First-principles data

| Compound | System | Functional | Remark | E_B(Cu 2p3/2) (E_F = 0, calibrated to one experimental line) [eV] | Cu 2p3/2 relative binding energy (substrate line set to zero) [eV] |
|---|---|---|---|---|---|
| pristine Cu(111) | surface Cu atom (bonded to 9 Cu, and to C of the adsorbate; 0.1 Å above the adsorbate-free surface's top heavy atom; one of 5 alike) beside the adsorbed product of the step ZnEt* → Zn* + Et* (earlier: ZnEt2 dissociates at its bond to Et), coverage 1.14 per nm² | RPBE ΔSCF on r²SCAN+rVV10 geometries | its lab check passed, but had no case like this; the product may have lower forms | 932.65 | -0.16 |